Computed values

the gas-phase reaction GeMe(OMe)3 → GeMe(OMe)2 + OMe / a collision-limit estimate on r2SCAN-D4//PBE0-D3(BJ) (remark: not checked against measurements) / log10 of an upper bound on the high-pressure rate constant in s⁻¹ at 200 °C: -19.7 / log10 of an upper bound on the high-pressure rate constant in s⁻¹ at 300 °C: -12.9 / log10 of an upper bound on the high-pressure rate constant in s⁻¹ at 400 °C: -8.1
otherwise H-covered Si(001)-2×1, with its top two layers of Ge, reaction B2H6(g) → BH3* + BH3(g) (dissociative adsorption) at the two atoms of one dimer (bare Ge and bare Ge), A = 2.36 nm² per surface cell / r2SCAN+rVV10 (remark: not checked against measurements) / adsorption energy before reaction (negative if bound): -0.34 eV / reaction energy with both reactants and products at infinite separation: 0.63 eV
C2H4 adsorbed on Si-terminated Mo3Si(110) / optB88-vdW//rev-vdW-DF2 (remark: the same calculation in rev-vdW-DF2 missed its lab check) / adsorbate binding energy (negative = attractive): -0.76 eV / formation energy w.r.t. CH4(g) + H2(g): 1.55 eV
SrAu2In2 [Pnma], geometry optimized at the r²SCAN level, axis convention b < a < c / PBEsol + Boltzmann transport with a constant mean free path (remark: the same calculation in r2SCAN missed its lab check) / Hall carrier density at 295 K from the absolute value of the average Hall coefficient: 4.28 ×10²² cm⁻³ / Hall mobility at 295 K divided by the mean free path in nm: 0.729 cm²/(V s)
rutile TiO2 with 4 Ta for Ti and 1 Ti vacancy in 16 formula units, lowest arrangement found, stress-free, space group F222 / r2SCAN+rVV10 (remark: not checked against measurements; the rutile cell can't hold a distortion that may lower it) / mean distance between titanium and its coordinating neighbours: 1.950 Å / length of the shortest bond to any titanium atom: 1.809 Å / effective number of nearest neighbors around Ti: 5.8 / maximum displacement of titanium atoms from their ideal sites: 0.11 Å / mean distance between tantalum and its coordinating neighbours: 1.970 Å / length of the shortest bond to any tantalum atom: 1.864 Å
c-BN, Zn incorporated on the B sublattice, lowest-energy configuration for each charge state / HSE06 (remark: not checked against measurements) / (0/-1) charge transition level above the VBM at -1.5% hydrostatic volume change: 0.851 eV / (0/-1) charge transition level above the VBM at +1.5% hydrostatic volume change: 0.821 eV / Ev-referenced 0/-1 charge-state transition energy at -2% biaxial strain in the (001) plane, most favourable orientation: 0.831 eV / Ev-referenced 0/-1 charge-state transition energy at +2% biaxial strain in the (001) plane, most favourable orientation: 0.697 eV / ε(0/-1) − E_VBM for the lowest-energy orientation under [110] uniaxial stress at -1% strain: 0.834 eV / ε(0/-1) − E_VBM for the lowest-energy orientation under [110] uniaxial stress at +1% strain: 0.808 eV
iPrOH adsorbed on α-cristobalite SiO2(101) with 4.9 Si-CH3 per nm², coverage 0.61 per nm², intact / rev-vdW-DF2//r2SCAN+rVV10 (remark: not checked against measurements) / electronic adsorption energy ΔE_ads, exothermic negative: -0.40 eV
amorphous ternary oxide containing indium and gallium in a mole ratio of 2 to 1, O atom (bonded to 3 In; 3.95 Å from the defect) at interstitial H (charge -1; as a hydroxyl; nearest metals In at 2.4 Å, In at 2.5 Å, In at 2.6 Å, Ga at 2.8 Å and In at 3.1 Å) / r2SCAN (remark: such values missed their lab check; a learned potential made the glass; the structure isn't a minimum in HSE06; it may ionize in a larger cell; metals trap two of the electrons, and in HSE06 such forms are almost never as stable as charge +1) / electric quadrupole coupling constant C_Q of the O-17 nucleus: 3.80 MHz / electric field gradient asymmetry parameter: 0.55
a-In–Ga–Zn–O with cation ratio In:Ga:Zn = 5:1:6, Ga atom (neighbours O at 1.81, 1.84 and 1.85 Å; nearest metal In at 2.83 Å; 1.6 Å from the defect) at an O vacancy (charge +1; the missing O was bonded to 2 In and 1 Ga; nearest metals Ga at 1.6 Å, In at 2.0 Å, Zn at 3.2 Å, Zn at 3.3 Å and In at 3.3 Å) / LAK on r2SCAN geometries (remark: not checked against measurements; a learned potential made the glass; the isotropic part lacks core polarization; this form is never the stable one in HSE06) / a_iso for ⁶⁹Ga: 663 MHz / smallest-magnitude principal value of the ⁶⁹Ga hyperfine tensor: 600 MHz / ⁶⁹Ga hyperfine principal value (intermediate in magnitude): 603 MHz / principal value of A(⁶⁹Ga) with the largest magnitude: 786 MHz
sinoite (disilicon dinitride oxide), vacancy–Al defect pair (VN–AlSi), charge -1, spin 1/2, about C1 symmetry, nucleus: Si with 1 O at 1.63 Å and 3 N at 1.70 to 1.73 Å, 2.95 Å from the atom with the most spin / HSE06 (remark: the isotropic part lacks core polarization) / ²⁹Si a_iso: -29.8 MHz / anisotropic ²⁹Si hyperfine constant b (A∥ = a + 2b): -2.12 MHz
germanium [Fd-3m], (111) cleavage through a layer of interstitial H, hydrogen sheet concentration 14.31/nm², equivalent to 2 in each primitive planar cell, neutral supercell, split at an interlayer distance of 2.46 Å / r2SCAN+rVV10 on r2SCAN geometries (remark: not checked against measurements; the guests by themselves already part the crystal) / change in relaxed ideal work of fracture per H atom (energy at the new surface minus that in the bulk, negative if embrittling): -1.13 eV / relative change in relaxed cleavage energy compared with the pristine crystal: -96.4 % / Griffith work of fracture after relaxation (both fracture surfaces together): 0.098 J m⁻²
dipalladium silicide [P-62m], off-stoichiometric, +0.2 at.% Pd / r2SCAN + dilute-defect thermodynamics (remark: this method missed its lab check on diffusion in compounds; a lower path may exist; the crystal distorts easily, so it may depend on the cell) / total effective activation energy Qc for diffusion parallel to the c axis by the Si antisite/vacancy defect pair at 300 °C, sum of formation and migration terms: 5.81 eV
β-trisilicon tetranitride, O–O defect pair (O_i–O_N), minimum-energy configuration at every charge state / HSE06 (remark: not checked against measurements) / ΔE_form at ε_vol = -1.5% (hydrostatic), q = -1, EF at VBM: 41 meV / ΔE_form at ε_vol = +1.5% (hydrostatic), q = -1, EF at VBM: -54 meV / ΔE_form (-2% biaxial strain, (001) plane, q = -1, EF at VBM): 118 meV / change in defect formation energy at -1% strain under uniaxial stress along [100] for charge state -1, most favorable orientation, Fermi level at the VBM: -64 meV / change in defect formation energy at +1% strain under uniaxial stress along [100] for charge state -1, most favorable orientation, Fermi level at the VBM: -140 meV
ordered inverse spinel dizinc stannate [P4_122], Zn-site Ga (GaZn), substitutional site 4a, coordination number 6 with O ligands, mean bond length at the site 2.13 Å / r2SCAN with HSE06 band edges (remark: a further charge may be stable; this method missed its lab check) / highest thermodynamically stable charge state: 1 e / lower limit of the stable charge states: 0.00 e
NO adspecies on the Si termination of CoSi2(111) / optB88-vdW//rev-vdW-DF2 (remark: the same calculation in rev-vdW-DF2 missed its lab check on binding energies) / harmonic ΔG_ads at 200 °C, 10 Pa: -0.47 eV / harmonic ΔG_ads at 300 °C, 10 Pa: -0.21 eV / harmonic ΔG_ads at 400 °C, 10 Pa: 0.05 eV
aqueous cleavage of the Ge-Ge bond of GeH3-GeH3 (a cluster model of germanium) by HF, direct mechanism with no adduct intermediate, 3 additional explicit waters, etchant concentration 1 mol/L / ωB97M-V/C-PCM//B3LYP-D4 (remark: this method missed its lab check; ωB97M-V's barriers for Ge and SiGe are far above those from measured etch rates) / Gibbs energy of activation at 25 °C taken as the largest increase from the reactants or any preceding minimum: 165.8 kJ mol⁻¹ / log₁₀(k_TST/s⁻¹) per bond (25 °C, [etchant] = 1 M): -16.3
decomposition of surface-bound SiH2F to surface-bound SiHF and hydrogen adatom on Ir(111) / rev-vdW-DF2 (remark: not checked against measurements) / reaction energy for separately adsorbed reactants and products: -1.12 eV
single Pd adatom on a pseudomorphic Pd monolayer on Mo(110) / transition-state theory on RPBE with r2SCAN+rVV10's prefactor (remark: not checked against measurements; the added element's arrangement is assumed) / single-path hopping rate in the most favorable direction at 25 °C: 6.6e+07 s⁻¹ / single-path hopping rate in the most favorable direction at 100 °C: 5.2e+08 s⁻¹ / single-path hopping rate in the most favorable direction at 250 °C: 5.5e+09 s⁻¹ / single-path hopping rate in the most favorable direction at 400 °C: 2e+10 s⁻¹
gaseous AsH2(tBu), name: (tert-butyl)arsine / PBE0-D3(BJ)//ωB97X-D3(BJ) / vertical ionization potential: 8.96 eV / adiabatic IE: 8.40 eV
reaction ScBr* → Sc* + Br* on Al/Sc-terminated Al3Sc(111) precovered with 13.8 Al per nm², in-plane cell area 1.16 nm² / rev-vdW-DF2 (remark: this method missed its lab check on clean surfaces' barriers) / activation energy from the adsorbed reactant: 1.23 eV / reverse Ea relative to isolated adsorbed products: 0.11 eV / coverage-induced shift of the transition-state energy from its clean-surface value, both relative to the gas phase: 0.66 eV
separation of gas-phase Ag(PH3) into neutral Ag and PH3 fragments / ωB97M-V//ωB97X-D3(BJ) (remark: not checked against measurements) / BDE(0 K): 0.16 eV
amorphous In-Ga-Zn oxide (In:Ga:Zn = 2:1:1), O atom (bonded to 2 In and 2 Ga; 3.54 Å from the defect) at interstitial H (charge -1; as a hydroxyl; nearest metals Ga at 2.4 Å, Zn at 2.5 Å, In at 2.6 Å, Zn at 2.7 Å and Ga at 3.1 Å) / r2SCAN (remark: not checked against measurements; a learned potential made the glass; metals trap two of the electrons, and in HSE06 such forms are almost never as stable as charge +1; includes a lasting rearrangement of the glass; without the cell's charged background, about 0.2 eV higher per unit of positive charge; with the core hole its sign may differ) / O 1s binding energy shift without final-state effects, relative to the O average in the defect-free film: 0.37 eV / initial-state chemical shift of the O 1s XPS binding energy from the same atom's defect-free value: 0.08 eV
elemental silicon [Fd-3m], knocked-on silicon atom, 144-atom simulation box at 0 K, one trajectory at recoil energy 17.2 eV, 4 bonded Si neighbours, knock-on along [1 -0.62 0.12] at 43° to the direction towards one of them, Si atom 3.7 Å forward along the recoil axis and 1.0 Å off it / r2SCAN molecular dynamics / kinetic energy of the primary knock-on atom at 4.17 fs: 15.92 eV / kinetic energy of the primary knock-on atom at 5.25 fs: 15.25 eV / kinetic energy of the primary knock-on atom at 7.48 fs: 13.66 eV / kinetic energy of the primary knock-on atom at 11.07 fs: 11.46 eV / kinetic energy of the primary knock-on atom at 16.28 fs: 10.21 eV / kinetic energy of the primary knock-on atom at 24.68 fs: 7.86 eV
gas-phase reaction C6H5NH2 + Si(NH2)4 → NH3 + Si(NH2)3(NHC6H5), second reactant: a molecular model of an amino group; surface modeled: silicon nitride / ωB97X-D3(BJ) / entropy of reaction at 298 K and 1 bar: -9.7 J/(mol K) / zero-point energy difference (products minus reactants): -4.2 kJ mol⁻¹
ZrF4(100) in the β phase, reaction Zr(C2H5)4* → Zr vacancy + Zr(C2H5)4(g) at a top Zr atom (originally bonded to 6 F), surface area of 1.54 nm² per cell / RPBE//r2SCAN+rVV10 (remark: not checked against measurements) / desorption energy of the volatile etch product: -1.59 eV
clean molybdenum (110) versus OH-terminated amorphous HfO2 (6.7 OH/nm²), initial uptake of MoO2Cl2 after the inhibitor acetylacetone (enol) (100 Pa; a layer with a one-molecule gap in each cell wherever it stays), precursor pressure of 10 Pa / transition-state theory on r2SCAN+rVV10 (no better than guessing on published processes) (remark: this method missed its lab check on sticking probabilities; first steps on ideal surfaces, not a film's selectivity; one patch of a glass that a learned potential made; this approach missed its lab check on selectivity; uptake on HfO2 is rough; uptake on Mo(110) may be too high) / lg of the substrate-to-substrate uptake rate ratio, Mo(110) divided by HfO2, T = 250 °C: 0.0 / lg of the substrate-to-substrate uptake rate ratio, Mo(110) divided by HfO2, T = 400 °C: 0.1
an isolated pair of neutral Ga and Bi atoms, lowest electronic state found, spin-unrestricted / scalar-relativistic r2SCAN / ⟨S^2⟩ at 0.8 Å separation: 0.00 / ⟨S^2⟩ at 0.9 Å separation: 0.00 / ⟨S^2⟩ at 1 Å separation: 0.00 / ⟨S^2⟩ at 1.1 Å separation: 0.00 / ⟨S^2⟩ at 1.2 Å separation: 0.00 / ⟨S^2⟩ at 1.3 Å separation: 0.00
gaseous InF3(OMe2), name: (dimethyl ether)trifluoroindium / binary-encounter-Bethe (BEB) theory on Hartree-Fock orbitals with an ωB97M-V threshold (remark: not checked against measurements) / peak value of the total electron ionisation cross-section Q_ion: 12.5 Å² / electron energy at the peak of the ionisation cross section: 106 eV
aqueous-phase Si–H hydrolysis of Si(OH)2F-H by H2O, model with 3 extra explicit waters, reacting associatively in pure water / ωB97M-V/SMD//B3LYP-D4 (remark: this method missed its lab check) / G(reactant complex) − G(separated reactants) at 25 °C: 10.1 kJ mol⁻¹ / ΔG‡(TS1) relative to separated reactants (Si–O formation + 2 H transfers, 25 °C): 67.2 kJ mol⁻¹ / free energy of the adduct intermediate relative to the isolated reactants at 25 °C: 61.6 kJ mol⁻¹ / G_rel of the second TS (Si–H bond rupture with H transfer, 25 °C, zero at the isolated reactants): 85.8 kJ mol⁻¹ / Gibbs free energy of the product complex relative to the separated reactants at 25 °C: -69.8 kJ mol⁻¹
AlClI3_ads → AlClI2_ads + I_ads on aluminum-terminated Al3Ta(110) / r2SCAN+rVV10//rev-vdW-DF2 (remark: the same calculation in rev-vdW-DF2 missed its lab check; a bond is so stretched that an adsorbate may be little more than its pieces) / activation energy from the adsorbed reactant: 0.04 eV
amorphous In-Ga-Zn oxide (In:Ga:Zn = 4:1:1), O atom (bonded to 3 In and 1 Zn; 3.29 Å from the defect) at an O vacancy (charge +2; the missing O was bonded to 3 In and 1 Zn; nearest metals In at 2.4 Å, In at 2.6 Å, Zn at 2.6 Å, In at 2.7 Å and In at 3.3 Å) / LAK on r2SCAN geometries (remark: such values missed their lab check; a learned potential made the glass) / electric quadrupole coupling constant C_Q of the O-17 nucleus: 2.53 MHz
monoclinic (P21/c) HfO2 with Sb on 18.8% of the cation sites and compensating vacancies on 4.69% of the O sites, stress-free, one quasi-random Hf26Sb6O61 cell / PBEsol / mean static dielectric constant at fixed strain: 21.7 / smallest principal component of the clamped static dielectric tensor: 18.2 / intermediate principal clamped static permittivity ε^S: 21.7 / highest principal static relative permittivity at constant strain: 25.1